Calculated properties

1. unsupported w-ZnO(0001) film (P6_3mc, 7 cation layers), 2×2 cell, adsorbates: OH⁻ (positive face) and H⁺ (negative face), coverage 2 per 36 Å² on each face: r2SCAN+rVV10 (remark: not checked against measurements) effective coordination number in cation layer 1 (counted from the polarization's positive face) 4.3, effective coordination number in cation layer 2 (counted from the polarization's positive face) 4.0, effective coordination number in cation layer 3 (counted from the polarization's positive face) 4.0, effective coordination number in cation layer 4 (counted from the polarization's positive face) 4.0, effective coordination number in cation layer 5 (counted from the polarization's positive face) 4.0, effective coordination number in cation layer 6 (counted from the polarization's positive face) 4.0
2. unsupported w-AlN(0001) film (P6_3mc, 2 cation layers), 2×2 supercell, 3 F⁻ adsorbed on the positive surface and as many H⁺ on the negative surface per 33 Å² cell: r2SCAN+rVV10 (remark: not checked against measurements) effective coordination number in cation layer 1 (counted from the polarization's positive face) 4.6